First-principles data

formula  symmetry  functional  B_0 [GPa]
Co2CuPtSi6Ti2  Pm  MACE-MPA-0 (machine-learned potential)  113